compound, symmetry, case, functional, result
Al3InO6, R3, -, LDA, direction-averaged hole mass mh (harmonic mean) 2.154 m_e
PdCo3, Imm2, "(100) facet, 6.4 Å film", r2SCAN, average DOS within approximately ±0.2 eV of the Fermi level 0.850 states/eV per atom; electron spin polarization in an energy window around EF -68.87 %; maximum spin magnetic moment on a single atom 2.121 Bohr magnetons